Computed values

Task: estimate the DFT-HSE06 result for La$_2$CF$_2$ [P-3m1].
Answer: electron band mass 0.62 m0

Task: estimate the DFT (LDA) result for CaZnBr$_2$ [R-3m].
Answer: electron band mass 0.34 m0

Task: estimate the DFT-PBEsol result for CdGa$_2$SiAs$_4$ [I-42m].
Answer: electron band mass 0.03 m0

Task: estimate the r2SCAN+D3(BJ) result for Cs$_3$PS$_3$ [R3m].
Answer: electron band mass 0.69 m0

Task: estimate the DFT-r2SCAN result for MgK$_2$ZnF$_6$ [Fm-3m].
Answer: electron band mass 0.53 m0

Q: What does DFT-PBEsol give for Cs2Rb3AgO2Te [Pmm2]?
A: The electron band mass is 0.52 m0.

Task: estimate the r2SCAN+D3(BJ)-ATM result for CsCaSbCl$_6$ [P312].
Answer: electron band mass 1.28 m0

Q: What does DFT-PBEsol give for Rb3K3Te2SSe3 [R3]?
A: The electron band mass is 0.31 m0.